Simulation summary

[DFT-PBEsol] hexagonal Hf3Fe3Pb2Ge (P-6, no. 174) (remark: doubtful: the cell and its end members may not have kept one structure): mixing energy relative to HfFeGe and HfFePb in the P-62m structure = -0.332 meV per atom